[r²SCAN] Si-I, (N_Si–Cᵢ) defect complex, charge -1, C1 symmetry, local vibrational mode: the 2nd highest of 5: harmonic wavenumber = 736 cm-1, harmonic wavenumber (64-site cell, one k-point) = 703 cm-1, harmonic wavenumber (¹⁵N in place of ¹⁴N at the defect's N) = 719 cm-1, harmonic wavenumber (¹³C in place of ¹²C at the defect's C) = 735 cm-1
[GGA-PBEsol] amorphous SiO₂ slab bearing 4.1 OH per square nanometer of surface, band of the O-H stretch of hydrogen-bonded OH bonded to Si (one mode per cell) at the reacting site before the step O-H* + O-HfCl3* → (O)2HfCl2* + HCl (earlier: HfCl4 binds at O-H and loses Cl as HCl), slab model with a cell area of 1.5 nm² (remark: such values missed their lab check in r2SCAN+rVV10; one small patch, and a learned potential made the glass): harmonic wavenumber = 3316 cm-1
[rev-vdW-DF2] HfO₂(1̄11) (monoclinic, hydroxylated, terminal OH 2.3/nm², bridging OH 2.3/nm²), band of the O-H stretch of hydrogen-bonded OH bonded to two Hf (one mode per cell) at the reacting site after the step O-H* + O-HfCl3* → (O)2HfCl2* + HCl (earlier: HfCl4 binds at O-H and loses Cl as HCl), slab model with a cell area of 1.3 nm² (remark: such values missed their lab check in r2SCAN+rVV10; the product may have lower forms): harmonic wavenumber = 2962 cm-1
[GGA-PBEsol] β-Si₃N₄(0001) covered with NH₂ (6.0 nm⁻²) and NH (6.0 nm⁻²), band of the twist of NH2 bonded to two Si (mixed with the Mo-N stretch of N bonded to Mo and Si; one mode per cell) at the reacting site after the step N-H* + MoCl5 → N-MoCl4* + HCl, slab model with a cell area of 1.5 nm² (remark: such values missed their lab check in r2SCAN+rVV10; the product may have lower forms): harmonic wavenumber = 1111 cm-1